Task: estimate the transition-state theory on rev-vdW-DF2//r2SCAN+rVV10 result for the reaction O-H* + MoF6 → O-MoF5* + HF on NH2/OH/NH-terminated amorphous Si2N2O (1.7, 3.4 and 3.4 groups/nm², respectively) (surface cell area 1.18 nm², p = 10 Pa) (remark: not checked against measurements; its edge-sharing tetrahedra may be unusually reactive; one patch of a glass that a learned potential made; the slab has a lower form).
Answer: Arrhenius-form activation energy for release of the gaseous product from the surface at 250 °C 0.46 eV and log10 k_des (k_des in s⁻¹) for the gaseous product at 250 °C 11.4

Q: What does HSE06-D3//r2SCAN+rVV10 give for SiH4 on a Si(100)-(2×1) slab whose dimer atoms each carry one Br (associative (non-dissociative) adsorption at 0.85 nm⁻²) (remark: not checked against measurements)?
A: The adsorption energy, negative when adsorption is favourable is -0.20 eV.

Task: estimate the transition-state theory on ωB97M(2)//PBE0-D3(BJ) result for the gas-phase reaction AsH2(vinyl) → AsH3 + C2H2 (remark: not checked against measurements).
Answer: lg(k∞/s⁻¹) at T = 200 °C -27.5, lg(k∞/s⁻¹) at T = 300 °C -20.4 and lg(k∞/s⁻¹) at T = 400 °C -15.4

Task: estimate the r2SCAN result for an O atom (bonded to 2 In and 1 Zn; to 1 In and 2 Zn without the defect; 2.77 Å from the defect) at an O vacancy holding one H (charge -1; as H on metal; the missing O was bonded to 1 In and 2 Zn; nearest metals In at 1.7 Å, Zn at 1.8 Å, Zn at 1.9 Å, Zn at 2.5 Å and Zn at 3.2 Å) in amorphous InGaZnO4 of low density (5.24 g/cm³) (remark: such values missed their lab check; a learned potential made the glass; metals trap two of the electrons, and in HSE06 such forms are almost never as stable as charge +1).
Answer: ¹⁷O quadrupole coupling C_Q (eQV_zz/h) 6.06 MHz and quadrupole asymmetry parameter η 0.23

Task: estimate the transition-state theory on r2SCAN+rVV10 result for the reaction O-H* + MoO2Br2 → O-MoO2Br* + HBr at a full inhibitor layer of (dimethylamino)trimethylsilane (bound by SiMe3(NMe2) + H* → SiC3H9* + C2H7N; 2.7 per nm²), less one molecule per cell, on a-Al2O3 (7.2 OH/nm²) (surface cell area 1.11 nm², p = 10 Pa) (remark: not checked against measurements; one patch of a glass that a learned potential made; the slab has a lower form; with estimated vibrations).
Answer: log10 of the net rate per site in s⁻¹ at 250 °C, ignoring competing reactions 4.1, log10 of the net rate per site in s⁻¹ at 400 °C, ignoring competing reactions 4.0 and log10 of the net rate per site in s⁻¹ at 550 °C, ignoring competing reactions 3.8

Q: What does r2SCAN+rVV10 give for polar orthorhombic (Pca21) HfO2 with Al on 12.5% of the cation sites and compensating vacancies on 3.12% of the O sites ((111) film at 0% biaxial strain, one quasi-random Hf28Al4O62 cell) (remark: a more distorted form of the stress-free polar phase is lower)?
A: The effective number of nearest neighbors of Al is 5.0, the average bond length of Al is 1.886 Å, the effective number of nearest neighbors of Hf is 6.4, the average bond length of Hf is 2.112 Å, the effective number of nearest neighbors of O is 3.1 and the average bond length of O is 2.077 Å.

Q: What does HSE06 give for a Ga-on-As antisite defect in cubic GaAs (charge -1, spin 1/2, about C3v symmetry, nucleus: Ga with 4 Ga at 2.38 to 2.55 Å, part of the defect and with the most spin) (remark: the isotropic part lacks core polarization)?
A: The gallium-69 contact hyperfine constant is -64.3 MHz and the b(⁶⁹Ga) (axial hf term, A∥ = a + 2b) is 70.3 MHz.

Task: estimate the rev-vdW-DF2//r2SCAN+rVV10 result for the reaction C3H9OSi* + H2 → C3H10OSi + H* at a full inhibitor layer of (dimethylamino)trimethylsilane (bound by SiMe3(NMe2) + H* → SiC3H9* + C2H7N; 2.8 per nm²) on Cu2O(100) with a bridging OH density of 5.6 nm⁻², as a model of the native oxide on Cu (1.43 nm² supercell) (remark: r2SCAN+rVV10 missed its lab check on layers' densities and losses).
Answer: reaction energy to the fully separated products, referenced to the separated reactants 0.37 eV

Q: What does rev-vdW-DF2 give for Br in place of one Al atom 4.2 Å below the Al/Ru-terminated RuAl(110) surface (remark: this method missed its lab check on pure metals)?
A: The substitution energy of Br for Al (Br referenced to gas-phase HBr minus ½ H2, Al to solid Al) is 4.27 eV.

Task: estimate the optB88-vdW//rev-vdW-DF2 result for Sc(CH3CH(CH2)CH3)Br2(ad) + H(ad) → ScBr2(ad) + CH3CH(CH3)CH3(ad) (Al3Sc(111) slab, Al/Sc termination) (remark: this method puts whole depositions too far uphill).
Answer: ΔE_rxn (species adsorbed separately) 0.04 eV

Task: estimate the r2SCAN+rVV10 result for a surface O atom (bonded to Si, and to Hf of the adsorbate; level with the adsorbate-free surface's top heavy atom) beside the adsorbed product of the step O-Hf(MeCp)2(OMe)* + O3 → O-Hf(MeCp)(OMe)(MeCpO3)* (earlier: Hf(MeCp)2Me(OMe) binds at O-H and loses Me as CH4) on α-cristobalite SiO2(101) with 4.9 single silanols per nm² (coverage 0.61 per nm²) (remark: the product may have lower forms).
Answer: d_O-Si 1.60 Å and length of the O-Hf bond to the adsorbed species 1.96 Å

Q: What does PBE0-D3(BJ)/SMD//B3LYP-D4 give for the aqueous cleavage of the Al-O bond of Al(OH)2(H2O)-OSi(OH)3 (a cluster model of a silicate of Al) by oxalic acid (3 additional explicit waters, etchant concentration 1 mol/L, via initial coordination of the entering group to the metal) (remark: this method missed its lab check; the change with temperature is unreliable; the metal has fewer neighbors than in many solids, so may react far more easily than its film; the metal may hold too few waters; ωB97M-V's barriers on metals are below measured ones; forms with a further bridge, which can be much lower, were left out)?
A: The common logarithm of the transition-state theory (TST) rate per bond per second in 1 molar etchant at 80 °C is 4.8.

Task: estimate the rev-vdW-DF2 result for Se adatom on free-standing monolayer h-BN (remark: such values missed their lab check).
Answer: (-/0) thermodynamic transition level above the valence band edge 2.99 eV and absolute (0/-1) transition level (vacuum level = 0) -2.98 eV

Q: What does HSE06 give for interstitial H next to interstitial N in monoclinic HfO2 (P21/c) (net spin 1 μB at charge -1 and 0 μB at charge -2, in a metastable form at charge -2) (remark: one charge is never the lowest (negative U); the same atoms are lower as another defect)?
A: The (2-/-) thermodynamic transition level above the valence band edge is 2.85 eV and the (2-/-) thermodynamic transition level below the conduction band edge is 2.87 eV.

Q: What does r2SCAN+rVV10 give for Hf(OiPr)4 adsorbed on bare Ru(0001) (associative (non-dissociative) adsorption at 0.63 nm⁻²)?
A: The shortest Hf(adsorbate)-Ru(surface) bond length is 2.58 Å, the shortest O(adsorbate)-Ru(surface) bond length is 2.15 Å, the shortest H(adsorbate)-Ru(surface) bond length is 2.06 Å, the largest-magnitude change in Hf-O bond length on adsorption (signed) is 0.203 Å, the largest-magnitude change in C-O bond length on adsorption (signed) is 0.025 Å and the largest-magnitude change in C-H bond length on adsorption (signed) is 0.023 Å.

Q: What does PBE0-D3(BJ)//ωB97X-D3(BJ) give for dissociative ionization of gas-phase ZrOF by electron impact to give ZrF⁺ + O + 2e⁻ (remark: not checked against measurements)?
A: The 0 K thermochemical limit for the reaction is 14.30 eV.

Q: What does PBEsol on rescaled r2SCAN geometries give for a freestanding 1.35 nm (110) film of cubic W (#229) (6-monolayer film, J ∥ [1-1-1], 300 K) (remark: not checked against measurements)?
A: The ballistic conductance normalised to width is 20.1 G₀/nm, the G_ballistic/A is 1.16 ×10¹⁵ S/m², the (G_bal/A)/(G_bal/A)_bulk is 1.22 and the σ/σ_bulk in the constant relaxation time approximation with τ = τ_bulk is 1.00.

Task: estimate the r2SCAN+rVV10 result for t-ZrO2 (space group P42/nmc) co-doped with 3.12% Gd and 3.12% Ga on cation sites plus 1.56% compensating V_O per O site (zero pressure, one Zr30GdGaO63 SQS) (remark: this method missed its lab check).
Answer: relative energy with respect to the ferroelectric Pca2_1 phase -8.8 meV per formula unit

Q: What does r2SCAN give for Cu diffusion via vacancies in cubic RuTi (#221) (occupying the Ti lattice site, associated with a missing Ti atom) (remark: this method missed its lab check; may not be converged with the cell's size; an upper bound)?
A: The activation energy of diffusion at a fixed vacancy concentration is 3.00 eV.

Task: estimate the PBEsol result for coherently strained Ni on Rh(111) (remark: the same calculation in r2SCAN+rVV10 missed its lab check on wetting).
Answer: wetting energy per atom for monolayer 1 (relative to unstrained bulk metal, negative if wetting is favorable) 0.15 eV, energy change per atom on transferring metal from its unstrained bulk to monolayer 2 0.14 eV, energy change per atom on transferring metal from its unstrained bulk to monolayer 3 0.20 eV, change in surface energy on adding the first monolayer, relative to the bulk metal 0.40 J/m2, per-atom atomization energy of the first adsorbed monolayer, to free atoms and the bare substrate 5.31 eV and energy per atom for the first ML to go subsurface, under the outermost substrate layer -0.02 eV

Q: What does ωB97M-V//PBE0-D3(BJ) give for the gas-phase reaction ZnMe(NHEt) → ZnHMe + HN=CHMe (remark: not checked against measurements)?
A: The heat of reaction at 298 K (ΔH, negative if exothermic) is 99.0 kJ/mol, the ΔGr at 298 K and 1 bar is 59 kJ/mol, the ΔGr at 500 K and 1 bar is 29 kJ/mol and the ΔGr at 700 K and 1 bar is -1 kJ/mol.

Task: estimate the LDA result for wurtzite Al0.67Sc0.33N with Zn on 4.17% of the cation sites and Si on 4.17% of the cation sites (stress-free, one quasi-random Al28Sc16Si2Zn2N48 cell, single domain) (remark: not checked against measurements).
Answer: stress-form piezoelectric constant (e33) 2.82 C m⁻², stress-form piezoelectric constant (e31) -0.79 C m⁻², stress-form piezoelectric constant (e15) -0.28 C m⁻² and piezoelectric modulus e31,f of a laterally clamped film -2.90 C m⁻²

Q: What does ωB97M-V//ωB97X-D3(BJ) give for gaseous Zn(CH2)(CH3)?
A: The multiplicity of the electronic ground state is 2.

Task: estimate the r2SCAN-D4//ωB97X-D3(BJ) result for the gas-phase dissociation GaH(OMe) → Ga(OMe) + H (remark: not checked against measurements).
Answer: energy required to break the bond at T = 0 K 1.19 eV